Calculated properties

| crystal | case | theory | remark | (0/-2) charge transition level above the a-Al₂O₃ VBM [eV] |
|---|---|---|---|---|
| V_O near the a-Al₂O₃/a-SiO₂ interface | site in the amorphous Al₂O₃ film, 2.6 Å off interface 1, CN = 3 (Al) | HISS | one site in one model; the glass itself may hold the carrier; not converged with the cell's size; the same calculation in HSE06 missed its lab check | 6.33 |